Calculated properties

ordered In0.75Al0.25As [P-43m], B_Al, alloy with an ordered atomic arrangement; DFT-HSE06; d_min(B–As), q = 0: 2.16 Å; magnitude of the B displacement from its lattice site for defect charge 0: 0.01 Å
CuAu-ordered Ga0.5Al0.5As [P-4m2], B_Ga, alloy with an ordered atomic arrangement; DFT-r2SCAN; d_min(B–As), q = 0: 2.17 Å; magnitude of the B displacement from its lattice site for defect charge 0: 0.01 Å
zinc-blende indium(III) arsenide [F-43m], B_i; r2SCAN+rVV10; d_min(B–As), q = +3: 2.04 Å; d_min(B–As), q = +1: 1.84 Å